Calculated properties

Within r2SCAN, CdCaSrO₂Cl₂ [Cm, No. 8] is found to have an electron density of states mass of 0.47 m_e, an effective density of conduction states at 300 K of 8e+18 per cm³, a distance to the next conduction band of 2.34 eV, a hole mass of 3.6 m_e, a hole density of states mass of 6.5 m_e and an effective density of valence states at 300 K of 4.1e+20 per cm³.
VMg₃₀CuO₃₂ [Pmmm, No. 47] was studied in r2SCAN+U, where its electron density of states mass equals 7.1 m_e, its effective density of conduction states at 300 K equals 4.8e+20 per cm³, its distance to the next conduction band of its spin equals 1.79 eV, its distance to the conduction bottom of the other spin equals 1.22 eV, its hole density of states mass equals 12 m_e and its effective density of valence states at 300 K equals 1e+21 per cm³.